At the MACE-MPA-0 (machine-learned potential) level, BiNbTa2Na4O12 (I4/mmm, #139) (remark: doubtful: the cell and its end members may not have kept one structure) shows a mixing enthalpy with respect to P4/mmm Na2TaNbO6 and P4/mmm Na2TaBiO6 of -3.618 meV/atom.